DFT results

According to MS-B86bl, W substituting for Zr in ZrRuRhGa (F-43m) (1 in 8) (remark: doubtful: it includes the strain energy of another functional's geometry) has a substitution energy E$_{sub}$ of 2.66 eV.
According to GGA-PBEsol, tin substituting for gallium ($\mathrm{Sn_{Ga}}$) (11-fold site) in Ga$_{4}$Mg$_{7}$ (P-6m2, No. 187) (1/12 substitution) has a substitution energy E$_{sub}$ of -0.01 eV.
According to GGA-PBEsol, bromine substituting for fluorine ($\mathrm{Br_{F}}$) (site 2 of 3) in CrCaF$_{5}$ (C2/c, No. 15) (1/20 substitution) has a substitution energy E$_{sub}$ of 3.32 eV.
According to BEEF-vdW, copper substituting for palladium ($\mathrm{Cu_{Pd}}$) (site 3 of 4) in Pd$_{20}$Te$_{7}$ (R-3, No. 148) (1/20 substitution) (remark: doubtful: it includes the strain energy of another functional's geometry) has a substitution energy E$_{sub}$ of 0.48 eV.
At the HSE06 hybrid DFT level, bismuth substituting for zinc ($\mathrm{Bi_{Zn}}$) in ZnMg$_{2}$O$_{3}$ (P4/mmm, No. 123) (1/8 substitution) (remark: doubtful: it includes the strain energy of another functional's geometry) shows a substitution energy E$_{sub}$ of 6.17 eV.
At the PET-MAD-S 1.6 (machine-learned potential) level, Au substituting for Zn (next to 5 Ir, 1 Sr and 4 Zn) in SrIr5Zn7 (C2) (1 in 14) shows a substitution energy E$_{sub}$ of 0.45 eV.
According to PET-OMAD-S+D3(BJ) (machine-learned potential), sulfur substituting for selenium ($\mathrm{S_{Se}}$) in cadmium(II) selenide (Fm-3m, No. 225) (1/27 substitution) has a substitution energy E$_{sub}$ of -0.31 eV.
According to MS2, antimony substituting for germanium ($\mathrm{Sb_{Ge}}$) in Si$_{4}$C$_{3}$Ge (Amm2, No. 38) (1/4 substitution) (remark: doubtful: it includes the strain energy of another functional's geometry) has a substitution energy E$_{sub}$ of 2.00 eV.
According to MACE-MPA-0 (machine-learned potential), Nb substituting for Ta (next to 12 Co, 1 Ta and 3 W) in Ta3WCo8 (P3m1) (1 in 9) has a substitution energy E$_{sub}$ of 0.21 eV.
At the r²SCAN+D3(BJ) level, P substituting for Se (site 2 of 2) in ZrSe2 (P63/mmc) (1 in 24) shows a substitution energy E$_{sub}$ of 1.58 eV.
According to optPBE-vdW, tin substituting for lead ($\mathrm{Sn_{Pb}}$) (next to 3 S and 3 Se) in ordered PbS$_{0.4}$Se$_{0.4}$Te$_{0.2}$ (Cm, No. 8) (1/15 substitution) (remark: doubtful: it includes the strain energy of another functional's geometry) has a substitution energy E$_{sub}$ of 0.33 eV.
According to GGA-PBEsol, nickel substituting for palladium ($\mathrm{Ni_{Pd}}$) (site 1 of 3) in Ag$_{4}$Pd$_{5}$Pt (P4/mmm, No. 123) (1/20 substitution) has a substitution energy E$_{sub}$ of 0.71 eV.